bare MgO(100) surface, surface Mg atom (bonded to 5 O, and to N of the adsorbate; level with the adsorbate-free surface's top heavy atom) beside reacted trisilylamine (rearranged), coverage 0.71 per nm² by HSE06 ΔSCF on r²SCAN+rVV10 geometries (remark: its lab check passed, but had no case like this; other products may be lower) -> Mg 2p3/2 binding energy shift relative to the substrate peak 0.34 eV